First-principles data

a wurtzite ZnO(0001) slab between two CoAl(110) contacts held at equal potential (8 cation planes thick, CsCl-type CoAl strained to fit the film, single domain) was studied in r2SCAN+rVV10 (remark: not checked against measurements), where its average out-of-plane polar cation–anion displacement in the bulk equals 0.63 angstrom.

a short-circuited TiN(111)/Al0.67Sc0.33N(0001)/TiN(111) capacitor with a wurtzite film and Ti-terminated electrodes (8 cation planes thick, ordered alloy with zigzag chains of the rarer cation, rock-salt TiN strained to fit the film, single domain, with Al in place of the metal of the electrode's first plane at its top interface, polarized toward the top interface) was studied in r2SCAN+rVV10 (remark: not checked against measurements), where its average out-of-plane polar cation–anion displacement in the bulk equals 0.50 angstrom.